Crystal, Symmetry, System, Functional, Remark, Result
monoclinic HfO2, "P2_1/c, no. 14", "interstitial O paired with a Si-for-Hf substitution, charge 0, on the O site with 4 Hf at 2.14 to 2.25 Å", r2SCAN, -, "Bader effective charge of an individual O atom at a distance of 0.9 Å from the defect center -0.81 e; average Bader charge of 3 O atoms 2.0 Å from the defect center (lower-valued of 2 types at that distance) -1.47 e; O QTAIM charge (single atom, 2.0 Å from the defect centre, higher-valued of 2 site types there) -0.69 e; average partial charge from Bader analysis of 2 oxygen atoms 2.5 Å away from the defect center -1.28 e; Bader effective charge of an individual O atom at a distance of 2.6 Å from the defect center -1.44 e; Bader effective charge of an individual Hf atom at a distance of 3.1 Å from the defect center 2.66 e"
monoclinic ZrHfO4, "Pc, no. 7", "H at an interstitial site paired with the Zr vacancy, polar orthorhombic phase, Hf and Zr in alternate (001) planes, charge -1", r2SCAN, -, average partial charge from Bader analysis of 2 oxygen atoms 3.0 Å away from the defect center -1.27 e; Bader effective charge of an individual Hf atom at a distance of 3.0 Å from the defect center 2.65 e; Bader effective charge of an individual Hf atom at a distance of 3.1 Å from the defect center 2.65 e; Bader effective charge of an individual Hf atom at a distance of 3.2 Å from the defect center 2.66 e; Bader effective charge of an individual Hf atom at a distance of 3.5 Å from the defect center 2.65 e; average partial charge from Bader analysis of 2 zirconium atoms 3.7 Å away from the defect center 2.65 e
baddeleyite (ZrO2), -, "Pd-for-Zr substitution, charge -2, atom: O with 1 Pd at 1.97 Å and 2 Zr at 2.00 to 2.15 Å, 2.0 Å from the defect", r2SCAN, -, ground-state Bader charge of O -1.16 e; change in O Bader charge relative to the perfect crystal 0.14 e
additional O atom in a-Ta2N, -, "in one cell, at the most stable site, with nearby atoms Ta 2.07, Ta 2.11, Ta 2.12, Ta 2.14 Å away", r2SCAN, a learned potential made the glass, Bader charge on O -1.30 e; partial atomic volume Ω_O (rough estimate) 3.9 Å^3; displacement of the most displaced host atom (N) 1.25 Å
p(2×2) asymmetric-dimer reconstruction of clean Si(100), -, "O atom (bonded to C; O-C 1.18 Å) of intact adsorbed Co(CO)3(NO), coverage 0.85 per nm²", r2SCAN on r2SCAN+rVV10 geometries, -, ground-state Bader charge of O -1.12 e
"α-Al2O3 (0001) (hydroxylated, bridging OH: 15.3 nm⁻²)", -, "surface O atom (bonded to H and Al, and to Ge of the adsorbate; donating an H bond to O; 0.2 Å above the adsorbate-free surface's top heavy atom) beside intact adsorbed GeF4, coverage 0.73 per nm²", r2SCAN on r2SCAN+rVV10 geometries, -, "ground-state Bader charge of O -1.42 e; net Bader charge of the core-ionized oxygen atom, core-hole charge included -0.88 e"
quartz (SiO2), "P3_221, no. 154", "Ga-for-Si substitution, charge -1, atom: O with 1 Si at 1.58 Å and 1 Ga at 1.82 Å, 1.8 Å from the defect", r2SCAN, -, ground-state Bader charge of O -1.50 e; change in O Bader charge relative to the perfect crystal 0.13 e
a-HfO2 between two TaN(001) contacts, -, O atom (bonded to 1 Ta at 2.03 Å and 2 Hf at 2.07 to 2.11 Å; 1.9 Å into the amorphous HfO2 from the electrode's outer plane) in a stack, r2SCAN, one small model of the interface, ground-state Bader charge of O -1.30 e; screening charge (electrons gained) on the core-hole atom in bands within roughly 1 eV of E_F 0.00